Computed values

At the SevenNet-l3i5 (machine-learned potential) level, Al₃InN₂P₂ (space group R3m) shows an E_f of -0.5 eV per atom.
At the SevenNet-l3i5 (machine-learned potential) level, MnFe2 (space group P-3m1) shows an E_f of 0.0 eV per atom.
At the SevenNet-l3i5 (machine-learned potential) level, NbS₂Se₄TaW (space group Cm) (remark: doubtful: it includes the strain energy of another functional's geometry) shows an E_f of -0.8 eV per atom.
At the LDA level, a nanosheet of GaInSeTe (space group Cm) (1L nanosheet) shows an E_f of -0.3 eV per atom.
According to PBE+D3(BJ), a nanosheet of S₄SnV (space group P2/m) (1L nanosheet) has an E_f of -0.5 eV per atom.
According to MACE-MPA-0 (machine-learned potential), Bi₂O₂S (bismuth oxysulfide) (space group I4/mmm) has an E_f of -1.1 eV per atom.
At the PBE level, Li₃NaNb₂O₁₂Sb₂ (space group R3) shows an E_f of -2.1 eV per atom.
According to r2SCAN, Se₆TaY (space group Pm) (remark: doubtful: it includes the strain energy of another functional's geometry) has an E_f of -1.0 eV per atom.
According to PBEsol, Cu2InAlO4 (space group C2/m) has an E_f of -1.6 eV per atom.
At the MACE-MPA-0+D3(BJ) (machine-learned potential) level, Nb₂O₅ (niobium(V) oxide) (space group Pmmn) shows an E_f of -2.7 eV per atom. Experimentally, Nb2O5 (phase not stated) has a formation enthalpy of -1905 kJ/mol (298 K).
According to r2SCAN, GaAlIn3Sb5 (space group Cm) has an E_f of -0.2 eV per atom.
At the PBE level, Al₃FeLa₄O₁₂ (space group Im3̄m) shows an E_f of -3.0 eV per atom.
According to SevenNet-l3i5 (machine-learned potential), HfZr3Ni7Ge6 (space group R-3m) has an E_f of -0.7 eV per atom.
At the r2SCAN level, GeO₄Si (space group Cmmm) (remark: doubtful: it includes the strain energy of another functional's geometry) shows an E_f of -2.4 eV per atom.
At the PBE+D3 level, Cd2ZnTe3 (space group Cc) (remark: doubtful: it includes the strain energy of another functional's geometry) shows an E_f of -0.4 eV per atom.
At the SevenNet-l3i5 (machine-learned potential) level, zinc-blende AlP (space group F-43m) shows an E_f of -0.6 eV per atom. As measured, it has a formation enthalpy of -166.5 kJ/mol (single crystal, 298 K).
At the r2SCAN+rVV10 level, C₇Hf₆Zr (space group R3̄m) (remark: doubtful: it includes the strain energy of another functional's geometry) shows an E_f of -1.2 eV per atom.
According to PBE, BiCs₅Sb₂Sr₂ (space group I4mm) has an E_f of -0.6 eV per atom.
According to LDA, O₄SiSn (space group Immm) (remark: doubtful: it includes the strain energy of another functional's geometry) has an E_f of -2.3 eV per atom.
At the PET-OMAD-S (machine-learned potential) level, AlB₂In₅P₈ (space group Pm) shows an E_f of -0.1 eV per atom.
According to PBE, delafossite CuLaO₂ (space group R3̄m) has an E_f of -2.3 eV per atom.
At the PBE level, Al₅Co₂IrNi₂ (space group R3m) (remark: doubtful: it includes the strain energy of another functional's geometry) shows an E_f of -0.6 eV per atom.
At the PBE level, AgIn (space group C2/m) shows an E_f of 0.0 eV per atom.
According to LDA, IrMo₄Pt₃ (space group Pmm2) has an E_f of -0.4 eV per atom.